Computed values

At the ωB97X-D3(BJ) level, the abstraction MoO$_{2}$Br$_{2}$(g) + GeH$_{3}$(g) → MoO$_{2}$Br(g) + GeH$_{3}$Br(g) shows a Mo–Br bond distance (reacting bond, first reactant) of 2.38 Å, a MBO of the reacting Mo–Br bond in reactant 1 of 1.03 and a Mo partial charge in the first reactant (Hirshfeld scheme) of 0.83 e.

At the ωB97X-D3(BJ) level, the homogeneous gas-phase ligand metathesis MoBr$_{4}$ + SiH$_{3}$N(CH$_{3}$)$_{2}$ → Mo(N(CH$_{3}$)$_{2}$)Br$_{3}$ + SiH$_{3}$Br shows a Mo–Br bond distance (reacting bond, first reactant) of 2.36 Å, a MBO of the reacting Mo–Br bond in reactant 1 of 1.17, a Mo partial charge in the first reactant (Hirshfeld scheme) of 0.49 e, a length of the reacting Si–N bond in the second reactant of 1.72 Å, a second-reactant Mayer bond order for the Si–N bond that undergoes reaction of 1.11 and a Hirshfeld partial charge on the Si atom of the second reactant of 0.34 e.

At the ωB97X-D3(BJ) level, an intermediate in the gas-phase exchange of ligands between MoH(O)$_{2}$Br and AlH$_{3}$ to give MoH$_{2}$(O)$_{2}$ and AlH$_{2}$Br (singlet state, reacting bonds present: old Mo–Br and new Mo–H only) shows a Mo–Br distance (bond broken in the reaction) of 2.44 Å, a Mo–Br Mayer BO (bond cleaved in the reaction) of 1.00, an Al–H distance (bond broken in the reaction) of 4.55 Å, an Al–H Mayer BO (bond cleaved in the reaction) of 0.00, a Mo–H separation for the bond created by the reaction of 1.66 Å and a Mayer bond order (MBO) of the Mo–H bond created during the reaction of 0.90.

At the ωB97X-D3(BJ) level, the transition state of the gas-phase ligand exchange MoO2Br2 + In(CH3)3 → MoO2(CH3)Br + In(CH3)2Br (singlet path) shows a distance between the Mo and Br atoms of the bond being broken of 2.40 Å, a bond order (Mayer) of the Mo–Br bond undergoing cleavage of 1.07, a distance between the In and C atoms of the bond being broken of 2.21 Å, a bond order (Mayer) of the In–C bond undergoing cleavage of 0.79, a forming Mo–C bond length of 3.02 Å and a forming-bond Mo-C Mayer BO of 0.25.